crystal	space group	case	experiment	theory	ionization potential (IP) [eV]
(010)-oriented ordered Cd0.6Hg0.4Se0.4Te0.6 surface	Cm	4.5 Å film	-	HSE06	5.8
(110)-oriented zinc oxide surface	I4/m	17.4 Å film	ZnO (P63mc): ionisation energy = 7.47 eV (valence band maximum relative to vacuum)	WC	5.8
rubidium sodium ruthenium fluoride (Rb2NaRuF6)	Fm-3m	(110) surface, 9.0 Å film	-	r2SCAN	4.4
(100)-oriented lithium thioindate surface	Pna21	10.3 Å film	-	r2SCAN+D3(BJ)-ATM	6.2
(11-20)-oriented cesium nickel bromide surface	P63/mmc	14.8 Å film	-	HSE06	6.7
(010)-oriented AgGeSiP3 surface	Cm	7.5 Å film	-	r2SCAN+SOC	5.4
(010)-oriented sodium carbide surface	Immm	8.1 Å film	-	HSE12	6.3
titanium tin selenide (TiSn4Se10)	C2/m	two-dimensional (2D) nanosheet, 2 layers	-	r2SCAN+D3(BJ)	6.0
(100)-oriented Al3AsSb2 surface	I-4m2	8.5 Å film	-	PBEsol	4.9
(100)-oriented gamma-tellurium dioxide surface	-	4.3 Å film	-	SG4	5.9
Mg2C	Fm-3m	(111) surface, 12.5 Å film	-	SCAN	3.1
(11-20)-oriented zinc telluride surface	P6422	9.2 Å film	ZnTe (F-43m): ionisation energy = 5.79 eV	HSE06	5.2